Computed values

GGA-PBEsol gives tetragonal ZrO2 in P42/nmc with Y at 6.25% and Ge at 3.12% of the cation sites and O vacancies at 1.56% of the O sites for charge neutrality (stress-free, one quasi-random Zr29Y2GeO63 cell) (remark: not checked against measurements) a mean optical dielectric constant of 5.46.